DFT results

- monoclinic Rb2HSeI (space group P2_1/m): TASK (remark: doubtful) reciprocal of the direction-averaged inverse hole effective mass 2.854 m_e
- Ni5AuSn6 (space group R-3): r²SCAN+rVV10 formation energy -0.22 eV/atom